r2SCAN+rVV10 predicts that a C atom (bonded to 3 H and Al; one of 2 alike) of intact adsorbed AlMe2(OiPr) on amorphous SiO2 with 4.1 Si-CH3 groups/nm² (surface coverage 0.69 nm⁻²) (remark: one small patch, and a learned potential made the glass) has a bond length C-H of 1.09 Å, a bond length C-Al of 1.92 Å and a height above the adsorbate-free surface's top heavy atom of -1.0 Å.
transition-state theory on r2SCAN+rVV10 gives bis(tert-butylimido)bis(dimethylamido)molybdenum adsorbed on clean Cu(111) surface (in-plane cell area 1.48 nm², pressure of the gas 10 Pa) a log10 of the equilibrium fractional coverage by the intact molecule, ignoring reactions (250 °C) of -0.4.
LAK on r2SCAN geometries gives an O atom (bonded to 2 In and 2 Zn; 3.02 Å from the defect) at an O vacancy (charge +2; the missing O was bonded to 2 In and 2 Zn; nearest metals Zn at 2.3 Å, In at 2.4 Å, Zn at 2.5 Å, In at 2.6 Å and Zn at 3.0 Å) in amorphous In-Ga-Zn oxide (In:Ga:Zn = 5:1:6) (remark: such values missed their lab check; a learned potential made the glass) a quadrupole coupling C_Q of ¹⁷O of 1.84 MHz.
RPBE predicts that interstitial C impurity at a Σ17 asymmetric high-angle grain boundary in bcc Mo (61.9°, (1 -5 5)/(-7 -1 1)) (stability rank 2 (of 64 sites, from the most stable down) by ML interatomic potential, 0.71 solute atoms per nm² of area) (remark: not checked against measurements) has a segregation energy from its most stable site in bulk Mo (negative if bound) of -1.81 eV.
TASK predicts that V_O with 2 added F near the a-HfO2/a-In2O3 interface (at a depth of 6.5 Å in amorphous In2O3 from interface 1) (remark: one site in one model; shallow levels aren't counted) has a stable charge with the Fermi level at the VBM of amorphous In2O3 of 1 e and a stable charge with the Fermi level at the CBM of amorphous In2O3 of 0.00 e.
r2SCAN predicts that a Zn atom (bonded to 4 O; 3.69 Å from the defect) at interstitial H (charge -1; as a hydroxyl; nearest metals Zn at 2.2 Å, In at 2.6 Å, Ga at 2.6 Å, In at 2.7 Å and In at 2.8 Å) in a-InGaZnO4 (cooling rate 3 K/ps) (remark: not checked against measurements; a learned potential made the glass; metals trap two of the electrons, and in HSE06 such forms are almost never as stable as charge +1; includes a lasting rearrangement of the glass; without the cell's charged background, about 0.2 eV higher per unit of positive charge; with the core hole its sign may differ) has an initial-state Zn 1s binding-energy shift (relative to its element's mean in the defect-free film) of 0.10 eV and an initial-state Zn 1s binding-energy shift (relative to the same atom without the defect) of -0.08 eV.
RPBE gives the asymmetric 44.4° grain boundary (1 -11 5)/(-1 -1 1) (Σ21) in CsCl-type IrAl (remark: not checked against measurements) a grain boundary energy of 1.31 J/m².
LAK on r2SCAN geometries gives a Zn atom (neighbours O at 1.98, 2.04, 2.06, 2.10 and 2.14 Å; nearest metal Zn at 2.85 Å; 2.65 Å from the defect) at interstitial H (charge +1; as a hydroxyl; nearest metals In at 2.6 Å, In at 2.6 Å, Zn at 2.7 Å, Zn at 2.8 Å and Zn at 3.0 Å) in amorphous In-Zn oxide (In:Zn = 2:1) (remark: such values missed their lab check; a learned potential made the glass; includes a lasting rearrangement of the glass) a quadrupole coupling C_Q of ⁶⁷Zn of -12.0 MHz and a field-gradient asymmetry η of 0.26.
HSE06-D3(BJ)//r2SCAN+rVV10 predicts that the reaction O-[C4H12NSi]* + Hf(NMe2)4 → O-Hf(NMe2)3* + [C4H12NSi]NMe2 (Hf(NMe2)4 = tetrakis(dimethylamido)hafnium) at a full inhibitor layer of bis(dimethylamino)dimethylsilane (bound by SiMe2(NMe2)2 + H* → SiC4H12N* + C2H7N; 1.8 per nm²), less one molecule per cell, on amorphous Al2O3 with 7.2 OH per nm² (1.11 nm² cell) (remark: not checked against measurements; one patch of a glass that a learned potential made; the slab has a lower form) has a reaction energy (from the separated reactants to the adsorbed products) of -0.12 eV and a reaction energy (from the separated reactants to the separated products) of -0.11 eV.
RPBE predicts that substitutional Ti (Ti_Co) in the off-centre configuration in cubic cobalt disilicide (CoSi2) (#225) (remark: not checked against measurements) has a formation energy relative to that of Ti's most stable site (extreme Co-rich limit, where a native defect costs no energy) of 2.45 eV, a formation energy relative to that of Ti's most stable site (extreme Si-rich limit, where a native defect costs no energy) of 1.54 eV and a formation energy relative to that of Ti's most stable site (chemical potentials midway between their two extremes) of 2.00 eV.
LAK on r2SCAN geometries gives a Ga atom (bonded to 4 O; 3.78 Å from the defect) at interstitial H (charge -1; as H on metal; nearest metals Zn at 1.6 Å, In at 2.3 Å, In at 2.6 Å, Ga at 3.4 Å and In at 3.6 Å) in amorphous In-Ga-Zn-O (In:Ga:Zn = 2:2:1) (remark: such values missed their lab check; a learned potential made the glass; usually not the lowest form at this charge) a quadrupole coupling C_Q of ⁷¹Ga of 16.5 MHz.
optB88-vdW//rev-vdW-DF2 predicts that *RuH2 + *H → *RuH + *H2 on Ru(0001) (remark: this method puts whole depositions too far uphill) has a reaction energy (each species adsorbed separately) of 0.56 eV.
PBEsol ΔSCF on r2SCAN+rVV10 geometries gives a Cl atom (bonded to Ti, and to Hf of the surface) of intact adsorbed TiCl4 on amorphous HfO2 with 6.7 OH per nm² (coverage 0.84 per nm²) (remark: its lab check passed, but had no case like this; one small patch, and a learned potential made the glass; a bond of the surface opens) a core-level Cl 2p3/2 binding energy (from the vacuum level of the adsorbate-free surface, calibrated to one measured line) of 203.16 eV.
ωB97M-V without VV10//ωB97X-D3(BJ) predicts that gaseous HfCl4(AsH3) (name: (arsine)tetrachlorohafnium) has a dipole moment of 4.23 D.
rev-vdW-DF2//r2SCAN+rVV10 predicts that WOCl4 adsorbed on a full inhibitor layer of butanethiol (bound by BuSH → C4H9* + S* + ½ H2; 2.7 per nm²) on clean W(110) surface (surface cell area 1.48 nm²) (remark: not checked against measurements; the adsorbed precursor is ionized, so this holds only at about one per cell) has a molecular adsorption energy (negative if bound) of -1.36 eV.
HSE06-D3(BJ)//r2SCAN+rVV10 predicts that RuO4 adsorbed on a full inhibitor layer of 1,2,4-triazole (bound by triazole + NH2* → C2H2N3* + NH3; 3.4 per nm²) on amorphous Si3N4 with 4.3 NH2 and 4.3 NH per nm² (1.16 nm² cell) (remark: not checked against measurements; one patch of a glass that a learned potential made; the slab has a lower form) has a molecular adsorption energy (negative if bound) of -0.64 eV.
ωB97M-V/SMD//B3LYP-D4 predicts that the aqueous cleavage of the Si-Ge bond of SiH(GeH3)F-GeH3 (a cluster model of SiGe) by F⁻ (3 further explicit waters, etchant at 1 mol/L, associative path) (remark: this method missed its lab check) has an electronic energy of the reactant complex relative to the separated reactants of -35.1 kJ/mol, an electronic energy of the first intermediate relative to the separated reactants (adduct) of -65.4 kJ/mol, an electronic energy of the second transition state relative to the separated reactants (Si-Ge breaks) of -22.3 kJ/mol, an electronic energy of the second intermediate relative to the separated reactants (with the bond broken and a new group on the center) of -25.7 kJ/mol, an electronic energy of the third intermediate relative to the separated reactants (with the bond broken and a new group on the center) of -35.1 kJ/mol and an electronic energy of the fourth transition state relative to the separated reactants (H transfer) of -17.8 kJ/mol.
optB88-vdW//rev-vdW-DF2 predicts that *CH2NH2 → *CH2NH + *H on C54-TiSi2(111) (Si-terminated) (remark: not checked against measurements) has a reaction energy (each species adsorbed separately) of -0.28 eV.
DD-PBE0 gives O interstitial in an amorphous In-Ga mixed oxide (In:Ga = 1:1 by moles of metal) (at a site where it rests at charge 0 as a peroxide ion, with O bonded to Ga at 1.95 Å, and O bonded to Ga at 1.92 Å, Ga at 1.96 Å, Fermi level at the conduction band minimum, against ½O2) (remark: a learned potential made the glass; not checked against measurements, and a related check on crystals missed; a single hole may be bound too weakly; one site in one model) a formation energy (charge -1) of -0.31 eV.
r2SCAN gives an Si atom occupying an Ta site in amorphous Ta50C25N25 (mean value over the sites sampled) (remark: not checked against measurements; a learned potential made the glass) a substitution energy (against bulk Si and bulk Ta) of 2.19 eV.
r2SCAN on PBEsol geometries gives interstitial N at the 1/2⟨110⟩ 60° dislocation in Al (Fm-3m) (Burgers vector 1/2⟨110⟩, line along ⟨110⟩, glide plane (111), one defect per 8.5 Å of line) (remark: this method missed its lab check) a binding energy to the dislocation (positive if they attract) of 0.43 eV.
rev-vdW-DF2 predicts that MoO2Cl2* + SiCl3* → MoO2Cl* + SiCl4* on tetragonal MoSi2(112) (Si termination) (remark: further bonds break past the saddle) has a Mo-Cl distance in the transition state (breaking bond) of 2.44 Å, a Cl-Si distance in the transition state (forming bond) of 2.50 Å, a magnitude of the transition state's imaginary frequency (rigid slab) of 51 cm-1, a net Bader charge on the adsorbate in the transition state of -2.82 e and a zero-point correction to the forward barrier of -0.02 eV.
CCSD(T)//ωB97X-D3(BJ) gives the electron-induced ion-pair dissociation of gaseous Ir(SiH3)(CO)2 into SiH3⁺ and Ir(CO)2⁻ (remark: not checked against measurements) a thermochemical threshold energy at 0 K of 8.85 eV.
HSE06 on r2SCAN geometries gives an In atom (neighbours O at 2.06, 2.17, 2.18, 2.27, 2.30 and 2.45 Å; nearest metal Zn at 2.99 Å; 5.89 Å from the defect) at an O vacancy (charge +1; the missing O was bonded to 2 In and 1 Ga; nearest metals In at 2.3 Å, In at 2.4 Å, Ga at 2.9 Å, In at 3.0 Å and Zn at 3.4 Å) in amorphous In-Ga-Zn-O (In:Ga:Zn = 2:3:1) (remark: not checked against measurements; a learned potential made the glass; it may ionize in a larger cell; this method's Ga and In couplings were 30 to 70% too small in two measured radicals; the isotropic part lacks core polarization; this form is never the stable one in HSE06) an isotropic ¹¹⁵In hyperfine coupling of 159 MHz, a principal ¹¹⁵In hyperfine value (smallest in size) of 158 MHz, a principal ¹¹⁵In hyperfine value (middle in size) of 158 MHz and a principal ¹¹⁵In hyperfine value (largest in size) of 161 MHz.